DFT results

formula & system & method & remark & result \\
\hline
noncrystalline SiO$_{2}$ surface with 4.1 OH per 100 Å² & etch step (*O)2SiF2 + H(g) → (*O)SiHF2 + *O• (H• breaking the Si-O back bond, from the Si side; once the site has reacted with 1 HF), Si–F = 1.57/1.58 Å and Si–O = 1.60/1.61 Å for one Si of the site before scission of its 1.61 Å bond, 1.45 nm² supercell & rev-vdW-DF2//r2SCAN+rVV10 & r2SCAN+rVV10 missed its lab check on barriers; a lower path may exist; one patch of a glass that a learned potential made; one site of one small amorphous model; semilocal DFT tends to lower or remove radicals' barriers; the saddle may be that of another motion; the surface is metastable, as it has a lower form & activation barrier (from the adsorbed state) 1.85 eV; transition-state energy (relative to the separated reactants) 1.74 eV; reverse barrier (from an intermediate) 0.15 eV; overall barrier (largest rise from any state to a later one) 1.85 eV \\
F-terminated Ge(110) with one F per top-layer Ge atom & etch step (*Ge)(*GeF)2GeF + MeOH(g) → (*Ge)(*GeF)2Ge(OCH3) + HF(g) (MeOH replacing F), simulation cell with a 1.36 nm² cross-section parallel to the surface & r2SCAN+rVV10 & this method missed its lab check on barriers & activation barrier (from the adsorbed state) 0.61 eV; transition-state energy (relative to the separated reactants) -0.16 eV; reverse barrier (from an intermediate) 0.37 eV; overall barrier (largest rise from any state to a later one, desorption included) 0.72 eV \\